Computed values

Formula  Space group  System  Theory  Remark  Average DOS within approximately ±0.2 eV of the Fermi level [states/eV per atom]
(100) IrLaGe3 surface  I4mm, No. 107  thickness t = 4.4 Å  optB88-vdW  doubtful  0.654
(100) Mo2Ti2CN3 surface  Imm2, No. 44  thickness t = 7.2 Å  r²SCAN  -  0.470
W2RuZr3Si3  -  (010) thin film, ~12 Å slab cut parallel to {10-10} of the hexagonal parent structure, with Ti occupying the outermost Si sites  revPBE  -  0.883
ε-Cu3Sn  Pmmn  -  r²SCAN  -  0.256